HCN(ads) → CH(ads) + N(ads) on Si-terminated tetragonal MoSi2(112) by harmonic transition-state theory on RPBE//rev-vdW-DF2 (remark: the surface itself rearranges) → log10 kf(200 °C) in s⁻¹ 2.5, log10 kf(300 °C) in s⁻¹ 4.4, log10 kf(400 °C) in s⁻¹ 5.7, log10(k_rev/s⁻¹) at 300 °C, per site at unit coverages -3.4, log10 of the probability of reaction per surface impingement from the gas at 300 °C -5.8
CH2C(O)CC(CH)O* + O* -> CH2C(O)CC(C)O* + OH* on Mo (110) by harmonic transition-state theory on optB88-vdW//rev-vdW-DF2 (remark: the same calculation in rev-vdW-DF2 missed its lab check on barriers) → base-10 logarithm of the per-site forward rate constant in s⁻¹ at 200 °C and unit coverages -1.6, base-10 logarithm of the per-site forward rate constant in s⁻¹ at 300 °C and unit coverages 0.9, base-10 logarithm of the per-site forward rate constant in s⁻¹ at 400 °C and unit coverages 2.6, log10(k_rev/s⁻¹) at 300 °C, per site at unit coverages 7.7
CH3CHCH(ads) → CH2CHCH(ads) + H(ads) on Si-terminated tetragonal WSi2(112) by harmonic transition-state theory on optB88-vdW//rev-vdW-DF2 (remark: the same calculation in rev-vdW-DF2 missed its lab check on barriers) → log10 kf(200 °C) in s⁻¹ 5.2, log10 kf(300 °C) in s⁻¹ 6.3, log10 kf(400 °C) in s⁻¹ 7.1, log10(k_rev/s⁻¹) at 300 °C, per site at unit coverages 4.9
reaction Co(Cp)* → Co(cyclo[CCHCHCHCH])* + H* on Si-terminated CoSi2(111) precovered with 2.0 Co(Cp) per nm², 1.49 nm² cell by harmonic transition-state theory on optB88-vdW//rev-vdW-DF2 (remark: the same calculation in rev-vdW-DF2 missed its lab check on clean surfaces' barriers; only an estimate, as no saddle converged) → log10 kf(200 °C) in s⁻¹ -5.2, log10 kf(300 °C) in s⁻¹ -2.0, log10 kf(400 °C) in s⁻¹ 0.3, log10(k_rev/s⁻¹) at 300 °C, per site at unit coverages 1.9
cyclo[C(C(CH2)2)CH(O)CHC(CH2)CHCH]* → cyclo[C(C(CH2)2)CH(O)CHC(CH)CHCH]* + H* on Ru(0001) by harmonic transition-state theory on optB88-vdW//rev-vdW-DF2 (remark: the same calculation in rev-vdW-DF2 missed its lab check on barriers) → log10 kf(200 °C) in s⁻¹ 2.7, log10 kf(300 °C) in s⁻¹ 4.6, log10 kf(400 °C) in s⁻¹ 5.9, log10(k_rev/s⁻¹) at 300 °C, per site at unit coverages 8.0
the reaction CH3CH2CH* → CH3CH2C* + H* on Si-terminated TaSi2(10-12) by harmonic transition-state theory on r2SCAN+rVV10//rev-vdW-DF2 (remark: the same calculation in rev-vdW-DF2 missed its lab check on barriers) → log10 kf(200 °C) in s⁻¹ 9.2, log10 kf(300 °C) in s⁻¹ 9.9, log10 kf(400 °C) in s⁻¹ 10.4, log10(k_rev/s⁻¹) at 300 °C, per site at unit coverages 6.6
the reaction Al(CH3)2Cl2* → Al(CH3)Cl2* + CH3* on Al/Ni-terminated NiAl(110) by harmonic transition-state theory on RPBE//rev-vdW-DF2 (remark: an earlier saddle may be higher; only an estimate, as no saddle converged) → log10 kf(200 °C) in s⁻¹ 3.1, log10 kf(300 °C) in s⁻¹ 4.6, log10 kf(400 °C) in s⁻¹ 5.7, log10(k_rev/s⁻¹) at 300 °C, per site at unit coverages 5.9
the reaction CH3CH* → CH2CH* + H* on Rh(111) by harmonic transition-state theory on rev-vdW-DF2 (remark: this method missed its lab check on barriers) → log10 kf(200 °C) in s⁻¹ 7.9, log10 kf(300 °C) in s⁻¹ 8.8, log10 kf(400 °C) in s⁻¹ 9.4, log10(k_rev/s⁻¹) at 300 °C, per site at unit coverages 7.7
Cl-transfer step from adsorbed SiH2Cl to the Ir(111) surface, SiH2Cl* → SiH2* + Cl* by harmonic transition-state theory on optB88-vdW//rev-vdW-DF2 (remark: the same calculation in rev-vdW-DF2 missed its lab check on barriers; further bonds break past the saddle) → log10 kf(200 °C) in s⁻¹ 8.6, log10 kf(300 °C) in s⁻¹ 9.3, log10 kf(400 °C) in s⁻¹ 9.8, log10(k_rev/s⁻¹) at 300 °C, per site at unit coverages 7.8